Computed values

According to r2SCAN, Y3Pt2 (R-3) has a ρλ along the worst axis of 29.9 ×10⁻¹⁶ Ω m².